| Crystal | System | Functional | Remark | Result |
|---|---|---|---|---|
| low-density amorphous structure of InGaZnO4 at 5.53 grams per cubic centimetre | In atom (bonded to 5 O; to 6 O without the defect; 2.74 Å from the defect) at an O vacancy holding one H (charge -1; as H on metal; the missing O was bonded to 4 In; nearest metals In at 1.9 Å, In at 2.0 Å, In at 2.5 Å, In at 2.7 Å and Ga at 3.6 Å) | LAK on r2SCAN geometries | such values missed their lab check, which had only other elements; a learned potential made the glass; metals trap two of the electrons, and in HSE06 such forms are almost never as stable as charge +1; includes a lasting rearrangement of the glass | ¹¹⁵In quadrupolar coupling constant C_Q 220 MHz |
| amorphous In-Ga-Zn oxide (In:Ga:Zn = 3:1:1) | In atom (bonded to 6 O at 2.10 to 2.51 Å), defect-free, quenched sample 4 | HSE06 on r2SCAN geometries | such values missed their lab check, which had only other elements; a learned potential made the glass | ¹¹⁵In quadrupolar coupling constant C_Q 194 MHz |
| amorphous In2O3 | In atom (bonded to 5 O; 3.06 Å from the defect) at interstitial H (charge +1; as a hydroxyl; nearest metals In at 2.9 Å, In at 2.9 Å, In at 2.9 Å, In at 3.1 Å and In at 3.1 Å) | r²SCAN | such values missed their lab check, which had only other elements; a learned potential made the glass | ¹¹⁵In quadrupolar coupling constant C_Q -172 MHz; EFG asymmetry parameter η 0.88 |
| amorphous phase of In-Ga-Zn-O with 4:2:3 cation stoichiometry | In atom (bonded to 5 O at 2.07 to 2.20 Å), pristine, quenched model 6 | LAK on r2SCAN geometries | such values missed their lab check, which had only other elements; a learned potential made the glass | ¹¹⁵In quadrupolar coupling constant C_Q 240 MHz |
| amorphous In-Zn oxide (In:Zn = 5:1) | In atom (bonded to 5 O at 2.07 to 2.28 Å), defect-free, quenched sample 2 | r²SCAN | such values missed their lab check, which had only other elements; a learned potential made the glass | ¹¹⁵In quadrupolar coupling constant C_Q 88 MHz; EFG asymmetry parameter η 0.56 |
| amorphous phase of In-Ga-Zn-O with 10:1:1 cation stoichiometry | In atom (bonded to 5 O at 2.10 to 2.32 Å), pristine, quenched model 4 | r2SCAN with semicore states | such values missed their lab check, which had only other elements; a learned potential made the glass | ¹¹⁵In quadrupolar coupling constant C_Q -127 MHz |
| amorphous In-Ga-Zn oxide (In:Ga:Zn = 5:1:6) | In atom (bonded to 6 O; 3.59 Å from the defect) at an O vacancy holding two H (charge 0; as two H on metals; the missing O was bonded to 1 In, 1 Ga and 1 Zn; nearest metals Zn at 1.9 Å, Ga at 1.9 Å, In at 2.3 Å, Zn at 3.4 Å and Zn at 3.5 Å) | HSE06 on r2SCAN geometries | such values missed their lab check, which had only other elements; a learned potential made the glass | ¹¹⁵In quadrupolar coupling constant C_Q -316 MHz |
| amorphous phase of In-Ga-Zn-O with 3:1:2 cation stoichiometry | In atom (neighbours O at 2.11, 2.13, 2.27, 2.30 and 2.34 Å; H at 1.85 Å; nearest metal Zn at 3.05 Å; 1.85 Å from the defect) at an O vacancy holding one H (charge -1; as H on metal; the missing O was bonded to 4 In; nearest metals In at 1.9 Å, In at 2.0 Å, In at 2.3 Å, In at 2.3 Å and Ga at 3.5 Å) | LAK on r2SCAN geometries | such values missed their lab check, which had only other elements; a learned potential made the glass; metals trap two of the electrons, and in HSE06 such forms are almost never as stable as charge +1 | ¹¹⁵In quadrupolar coupling constant C_Q 259 MHz; EFG asymmetry parameter η 0.70 |